With r2SCAN+rVV10, we obtain for Ca2NI (R-3m) a formation energy of -1.42 eV per atom.

Calculations on HfCoGe (Pnma) with r2SCAN meta-GGA yield a formation energy of -0.63 eV per atom.

Calculations on HoCoAl2 (Cmcm) with r2SCAN meta-GGA yield a formation energy of -0.51 eV per atom.

Calculations on Ni2HfSi (Fm-3m) with r2SCAN meta-GGA yield a formation energy of -0.60 eV per atom.

With r2SCAN meta-GGA, we obtain for MgCr2Se4 (Fd-3m) a formation energy of -1.03 eV per atom.

With r2SCAN meta-GGA, we obtain for Rh2Pb3 (R-3c) a formation energy of -0.10 eV per atom.

Calculations on Cd3Zn2TeSe4 (Imm2) with HSE06+D3 yield a formation energy of -0.68 eV per atom.

With HSE06 hybrid DFT, we obtain for double perovskite LiLa2SbO6 a formation energy of -2.70 eV per atom.

Calculations on In3VO6 (R3) with r2SCAN+U yield a formation energy of -2.04 eV per atom.

Calculations on LaAuTe2 (P-421m) (spin-unpolarized) with r2SCAN meta-GGA yield a formation energy of -1.10 eV per atom.

With r2SCAN meta-GGA, we obtain for Na2MgSn (P63/mmc) a formation energy of -0.29 eV per atom.

Calculations on Fe6Ge2B (P-62m) with r2SCAN meta-GGA yield a formation energy of -0.10 eV per atom.

With r2SCAN meta-GGA, we obtain for BaHf(PO4)2 (P-3m1) a formation energy of -3.10 eV per atom.

With r2SCAN meta-GGA, we obtain for ZrSnO4 (P2/c) a formation energy of -2.77 eV per atom.

With r2SCANh, we obtain for SnGeO4 (Cmmm) a formation energy of -1.80 eV per atom.

Calculations on KSrP3O9 (P-1) with r2SCAN+rVV10 yield a formation energy of -2.67 eV per atom.

With r2SCAN+U, we obtain for CoTiO3 (R3c) a formation energy of -2.49 eV per atom. Measurements on CoTiO3 (trigonal, R-3) find a formation enthalpy of -1207.5 kJ/mol (298 K).

With r2SCAN meta-GGA, we obtain for Sc4TiNi5 (P4/mmm) a formation energy of -0.44 eV per atom.

Calculations on MgCdO2 (R-3m) with r2SCAN meta-GGA yield a formation energy of -2.06 eV per atom.

With r2SCAN meta-GGA, we obtain for SrY2Rh9 (R-3m) a formation energy of -0.47 eV per atom.

Calculations on LiCaBr3 (P21/m) with r2SCAN+rVV10 yield a formation energy of -2.06 eV per atom.

With r2SCAN meta-GGA, we obtain for Be3Al2Si6O18 (P6/mcc) a formation energy of -3.08 eV per atom. Experiment gives it a formation enthalpy of -9007 kJ/mol (beryl, 298 K).

With r2SCAN meta-GGA, we obtain for L10 FePd (P4/mmm) a formation energy of -0.12 eV per atom.

Calculations on Ag3AlF6 (C2/m) with r2SCAN+rVV10 yield a formation energy of -2.30 eV per atom.